Simulation summary

With GGA-PBEsol, we obtain for GaAl₃Cu₄Ag₄Ti₄ (space group P-43m) a formation energy of -0.17 eV/atom. Calculations on tetragonal trilead tetraoxide with mBEEF (remark: doubtful: it includes the strain energy of another functional's geometry) yield a formation energy of -1.16 eV/atom. Experimentally, Pb3O4 (P42/mbc) has a formation enthalpy of -734.7 kJ/mol, or -1.088 eV/atom (tetragonal, 298 K). Calculations on Rh₂La₂MgLiSi₄ (space group C222) with r²SCAN yield a formation energy of -0.77 eV/atom. Calculations on Ga₃Zn₃V (space group R-3m) with r²SCAN yield a formation energy of -0.12 eV/atom. With vdW-DF3-opt2, we obtain for Nb₃Te₅Se (space group Cm) (remark: doubtful: it includes the strain energy of another functional's geometry) a formation energy of -0.49 eV/atom. Calculations on Ga₃NAsSb (space group Imm2) with HSE (remark: doubtful: it includes the strain energy of another functional's geometry) yield a formation energy of -0.02 eV/atom. With MACE-MPA-0 (machine-learned potential), we obtain for Al₂Ga₃P₃Sb₂ (space group R3m) a formation energy of -0.30 eV/atom. Calculations on ScNi2Sb (space group P63/mmc) with LDA (remark: doubtful: it includes the strain energy of another functional's geometry) yield a formation energy of -0.59 eV/atom. Calculations on Hf₂CN (space group P4/nmm) with HSE (remark: doubtful: it includes the strain energy of another functional's geometry) yield a formation energy of -1.48 eV/atom. Calculations on ordered Ge₀.₅Si₀.₅O₂ (space group Pmmm) with HSE yield a formation energy of -2.23 eV/atom. Calculations on orthorhombic dibismuth triselenide (space group Pnma) with revTPSS (remark: doubtful: it includes the strain energy of another functional's geometry) yield a formation energy of -0.41 eV/atom. As measured, Bi2Se3 (R-3m) has a formation enthalpy of -0.291 eV/atom (298 K, high-temperature calorimetry). With HSE, we obtain for an atomically thin sheet of AuSb₂S₂ (space group P2₁/m) (1 ML) (remark: doubtful: it includes the strain energy of another functional's geometry) a formation energy of -0.02 eV/atom.